Simulation summary

Tl2Ba2Mg11Sb2F34 (space group P-1, No. 2) by r2SCAN -> high-frequency dielectric constant ε∞ (r2SCAN) 2.34
ZnBe3Se4 (space group I-42m, No. 121), carriers: holes by full matrix elements in PBEsol, on HSE06's bands -> μh from full matrix elements 140 cm²/Vs
Zn4BeS5(116) surface (space group I-4m2, No. 119) by r2SCAN -> surface energy per unit area 0.66 J/m²
Li16Hf8WMo7O48 (space group P1, No. 1) by Meep, on r2SCAN+U with the gap of HSE06 -> WGP ER (λ = 248 nm) 44.4 dB, wire-grid polarizer transmittance at 248 nm 42 %
MnGe3O8 (space group Cmmm, No. 65), temperature: 300 by r2SCAN -> four-phonon scattering fraction for heat-carrying modes at 300 K from the Boltzmann transport equation with r2SCAN 2.7 %, cutoff MFP giving half of the total lattice thermal conductivity at 300 K by the BTE with the r2SCAN meta-GGA 73.9 nm
Cs4KNiO4 (space group P21/c) by r2SCAN+U -> K0 20 GPa
Cr5O12 (space group P213, No. 198) by r2SCAN+U -> density 2.90 g cm⁻³, energy relative to the most stable decomposition products 9 meV per atom
LiY2MgSn2Bi2 (space group P-4m2) by r2SCAN -> modulus of rigidity (G) 38 GPa, elastic modulus 92 GPa
Cs2Cl (space group P-3m1, No. 164) by PBEsol -> electrical resistivity of a square nanowire 8 nm wide at 300 K 41.5 μΩ·cm
shandite-type Co3InSnS2(0001) surface, no spin by r2SCAN -> electron work function 4.65 eV
CuPd3O4 (space group Cmmm, No. 65) by r2SCAN+U -> density 7.68 g cm⁻³, energy relative to the most stable decomposition products 5 meV per atom, total density of states (TDOS) at EF 0.11 per eV per atom
RbAuAl2Te4 (space group I41/acd) by HSE06 -> calculated electronic band gap 2.25 eV
BeCl2 (space group I-43m) by PBE0 -> ε∞ 2.29, frequency of the lowest-lying optic mode at the zone centre 77 cm^-1, ω_max(Γ) with LO–TO splitting 650 cm^-1
vanadium antimonate (VSbO4) (space group I41md, No. 109) by r2SCANh -> E_form -2.16 eV/atom
Nb8V2Re4O7 (space group P4/mmm, No. 123) by r2SCAN, with independent particles -> extinction coefficient κ of the film at a wavelength of 365 nm 2.57, Re(ñ) of the film at 365 nm 2.96
Ca2H2Te (space group P-3m1, No. 164) by r2SCANh -> V/N 21.3 Å³/atom